Computed values

We ran DFT-r2SCAN on WK4O5 [P-1] and found that its mean Bader basin volume (K) is 19.8 Å³, its mean Bader basin volume (W) is 10.4 Å³ and its mean Bader basin volume (O) is 17.5 Å³. When Mg7Si2O8(OH)6 [P63] is calculated with DFT-r2SCAN, the mean Bader basin volume (Mg) is 4.7 Å³, the mean Bader basin volume (H) is 1.8 Å³, the mean Bader basin volume (Si) is 2.9 Å³ and the mean Bader basin volume (O) is 14.7 Å³. We ran DFT-r2SCAN on BaGaB4O8(OH)·H2O [P-1] and found that its mean Bader basin volume (Ba) is 24.0 Å³, its mean Bader basin volume (Ga) is 7.9 Å³, its mean Bader basin volume (H) is 2.1 Å³, its mean Bader basin volume (B) is 1.5 Å³ and its mean Bader basin volume (O) is 15.9 Å³. We ran DFT-r2SCAN on CsReO2Cl4 [P21/c] and found that its mean Bader basin volume (Cs) is 38.0 Å³, its mean Bader basin volume (Re) is 10.6 Å³, its mean Bader basin volume (O) is 18.1 Å³ and its mean Bader basin volume (Cl) is 30.7 Å³. We ran r2SCAN+U+rVV10 on Cu2CaKCl6 [P-1] and found that its mean Bader basin volume (K) is 21.0 Å³, its mean Bader basin volume (Ca) is 13.0 Å³, its mean Bader basin volume (Cu) is 16.8 Å³ and its mean Bader basin volume (Cl) is 34.1 Å³. When U3MgCs2O12 [R-3m] is calculated with DFT-r2SCAN, the mean Bader basin volume (Cs) is 39.7 Å³, the mean Bader basin volume (Mg) is 4.7 Å³, the mean Bader basin volume (U) is 14.1 Å³ and the mean Bader basin volume (O) is 16.5 Å³. We ran DFT-r2SCAN on Rh6PrGe4 [P-6m2] and found that its mean Bader basin volume (Pr) is 18.7 Å³, its mean Bader basin volume (Rh) is 16.7 Å³ and its mean Bader basin volume (Ge) is 13.4 Å³. When GaAg2La2 [C2/m] is calculated with DFT-r2SCAN, the mean Bader basin volume (La) is 25.8 Å³, the mean Bader basin volume (Ag) is 27.7 Å³ and the mean Bader basin volume (Ga) is 23.3 Å³.